DFT results

Cl–Si(111) (one Si–Cl bond per top-layer atom), F atom (bonded to Si of the surface; F-surface Si 1.64 Å) of reacted F2 (split into 2 × F (on Si)), surface coverage 0.87 nm⁻²
functional: r2SCAN on r2SCAN+rVV10 geometries
remark: other products may be lower
ground-state Bader charge of F: -0.91 e
F Bader charge (core-hole state, incl. hole charge): -0.12 e
increase in the adsorbate's Bader electron population with the core hole (an overestimate of the charge transfer): 0.19

an extra F atom in amorphous Cu50Ta50, in one cell, at the most stable site, with nearby atoms Ta 2.11, Ta 2.15, Ta 2.24, Ta 2.57 Å away
functional: r2SCAN meta-GGA
remark: a learned potential made the glass
partial charge on fluorine from Bader analysis: -0.83 e
rough estimate of the partial volume of fluorine: 9.1 Å3
max. host atom displacement (Cu moves most): 0.93 Å

bare monoclinic ZrO2(-111), F atom (in F3S; bonded to S, and to Zr of the surface; F-S 1.86 Å, F-surface Zr 2.29 Å) of reacted SF4 (split into F3S (on O and Zr) and F (on Zr)), coverage 0.75 per nm²
functional: r2SCAN on r2SCAN+rVV10 geometries
remark: other products may be lower
ground-state Bader charge of F: -0.66 e
F Bader charge (core-hole state, incl. hole charge): 0.01 e
increase in the adsorbate's Bader electron population with the core hole (an overestimate of the charge transfer): 0.25

pristine (101) facet of anatase TiO2, F atom (bonded to Si; one of 2 alike) of intact adsorbed SiF4, surface coverage 0.86 nm⁻²
functional: r2SCAN on r2SCAN+rVV10 geometries
remark: at best metastable, as a reacted form is lower
ground-state Bader charge of F: -0.82 e
F Bader charge (core-hole state, incl. hole charge): 0.01 e
increase in the adsorbate's Bader electron population with the core hole (an overestimate of the charge transfer): 0.15
CLS_max − CLS_min for F 1s over like atoms (initial state): 0.06 eV

monoclinic ZrO2(010) between TiN(001) electrodes with 5.5 more O per nm², added F atom (bonded to 1 Ti at 2.05 Å and 1 Zr at 2.21 Å with an angle of 154°; 2.1 Å into the monoclinic ZrO2(010) from the electrode's outer plane) at interstitial F (2.1 Å into the monoclinic ZrO2(010) from the electrode's outer plane) in a stack
functional: r2SCAN meta-GGA
remark: one small model of the interface; includes a wider rearrangement of the stack
ground-state Bader charge of F: -0.78 e
increase in electron population on the core-hole atom from states within about 1 eV of the Fermi energy: 0.00

wurtzite BeO, fluorine-fluorine pair (F_O–F_O), charge -2, atom: F with 2 Be at 1.53 to 1.67 Å, part of the defect
functional: r2SCAN meta-GGA
remark: leaves out electrons in basins with no nucleus
ground-state Bader charge of F: -0.93 e

clean c-TaN(100) with a distorted structure, F atom (bonded to C; F-C 1.35 Å; one of 2 alike) of intact adsorbed hexafluorobutadiene, surface coverage 0.65 nm⁻²
functional: r2SCAN on r2SCAN+rVV10 geometries
remark: the thin slab distorts; the surface is metastable, as it has a lower form; at best metastable, as a reacted form is lower
ground-state Bader charge of F: -0.65 e
F Bader charge (core-hole state, incl. hole charge): 0.01 e
increase in the adsorbate's Bader electron population with the core hole (an overestimate of the charge transfer): 0.63
CLS_max − CLS_min for F 1s over like atoms (initial state): 0.21 eV

tetragonal Ta4N3 [I4/mmm], interstitial fluorine diffusion, via kick-out of N by F, at the rate-limiting saddle point for 3D diffusion, F coordinated by 3 Ta and 3 N, host N off-lattice
functional: r2SCAN meta-GGA
q_Bader(F): -0.82 e
F Bader volume: 7.7 Å3

fluorinated monoclinic HfO2(-111) surface (18.3 F/nm²), surface F atom (bonded to Hf, and to Al of the adsorbate; 0.1 Å above the adsorbate-free surface's top heavy atom) beside intact adsorbed AlEt3, surface coverage 0.76 nm⁻²
functional: r2SCAN on r2SCAN+rVV10 geometries
remark: the surface is metastable, as it has a lower form; partly dissociated, with a bond stretched by over 18%; a bond of the surface opens
ground-state Bader charge of F: -0.82 e
F Bader charge (core-hole state, incl. hole charge): -0.04 e

ordered Hf0.5Zr0.5O2 [Pc], fluorine-scandium pair (F_O–Sc_Hf), polar orthorhombic phase, Hf and Zr in alternate (001) planes, charge -2, on the O site with 2 Zr at 2.04 to 2.16 Å and 1 Hf at 2.13 Å, atom: F with 2 Zr at 2.20 to 2.25 Å, 1 Sc at 2.27 Å and 6 O at 2.53 to 2.83 Å, part of the defect
functional: r2SCAN meta-GGA
ground-state Bader charge of F: -0.82 e

hexagonal Ti5Si3 [P6_3/mcm], interstitial fluorine diffusion, F surrounded by 2 Si and 3 Ti at the rate-determining saddle point for three-dimensional diffusion
functional: r2SCAN meta-GGA
q_Bader(F): -0.98 e
F Bader volume: 8.7 Å3

W(110), with half a layer of O in threefold hollows (2×1), F atom (in F5Mo; bonded to Mo, and to W of the surface; one of 2 alike) of reacted MoF6 (split into F5Mo (on O and W) and F (on W)), coverage 0.88 per nm²
functional: r2SCAN on r2SCAN+rVV10 geometries
remark: other products may be lower
ground-state Bader charge of F: -0.71 e
F Bader charge (core-hole state, incl. hole charge): -0.04 e
increase in the adsorbate's Bader electron population with the core hole (an overestimate of the charge transfer): 0.59
CLS_max − CLS_min for F 1s over like atoms (initial state): 0.20 eV

amorphous SiO2 between Mo(110) electrodes with 1.8 more O per nm², added F atom (bonded to 2 Mo at 2.14 Å with an angle of 81°; 1.7 Å into the amorphous SiO2 from the electrode's outer plane) at interstitial F (1.7 Å into the amorphous SiO2 from the electrode's outer plane) in a stack
functional: r2SCAN meta-GGA
remark: one small model of the interface; the stack has a lower, rebuilt form
ground-state Bader charge of F: -0.73 e
increase in electron population on the core-hole atom from states within about 1 eV of the Fermi energy: -0.03

an extra F atom in amorphous Ta75Si25, in one cell, at the most stable site, with nearby atoms Ta 2.18, Ta 2.18, Ta 2.23, Ta 2.25 Å away
functional: r2SCAN meta-GGA
remark: a learned potential made the glass
partial charge on fluorine from Bader analysis: -0.85 e
rough estimate of the partial volume of fluorine: 7.5 Å3
max. host atom displacement (Ta moves most): 0.53 Å

Ta2C [P-3m1], F trapped at a vacancy of C, F next to 6 Ta
functional: r2SCAN meta-GGA
q_Bader(F): -0.89 e
F Bader volume: 8.9 Å3